DFT results

crystal  space group  case  functional  result
Li₂Au₂SeS  C2/m, monoclinic  +0.5% (010) biaxial strain  r2SCAN meta-GGA  strain energy per atom 0.194 meV/atom; average in-plane normal stress (+ tensile, − compressive) 0.231 GPa
Ta2GaSi  P63/mmc  -  DFT (PBEsol)  near-Fermi-level density of states (DOS, window half-width ≈ 0.2 eV) 0.526 states/eV per atom
BaIr₂Tl₅  Immm, orthorhombic  pressure: 1.5 GPa  r2SCAN meta-GGA  cell length a 4.445 angstrom; b-axis length 7.932 angstrom; length of lattice vector c 11.59 angstrom; calculated density 12.54 g/cm³; mean NN distance 2.797 angstrom; min. Ir–1NN distance 2.614 angstrom
CrTa₄NbB₆  P2/m, monoclinic  -  PET-OMat-S (machine-learned potential)  atomic volume 11.7 Å³/atom
CuV2O6  Amm2  -  OFR2  net magnetic moment μ 0.11 μB/atom
BeK₂F₄  I4̄2m, tetragonal  -  DFT (PBEsol)  median ħω of optical transitions 17.38 eV
AgCuHgGeSe4  Ama2  +2.4% uniaxial strain along [100], other dimensions held  r2SCAN meta-GGA  mean NN distance 2.463 angstrom; min. Hg–1NN distance 2.593 angstrom; largest Hg–ligand distance in the first coordination shell 2.743 angstrom
C₂H₄Sb₄  P2₁/c, monoclinic  (010) in-plane biaxial strain of +2%, no out-of-plane cell relaxation  optB88-vdW  calculated band gap 0.00 eV